Calculated properties

W substituting for Al at the coincidence interface of NiAl(110) with N-terminated wurtzite AlN(000-1), site of lowest segregation energy, one solute atom per 0.93 nm², near-coincidence match of 8:11 surface cells, in-plane rotation 12.4°, misfit accommodated by straining AlN 3.7% and -2.7% by DFT-r2SCAN (remark: an idealized interface, with no sites tried inside the AlN) -> minimum W-Ni distance from the solute 2.37 Å, minimum W-Al distance from the solute 2.82 Å, q_Bader of the W solute 0.44 e, Voronoi volume of the W solute 12.0 Å3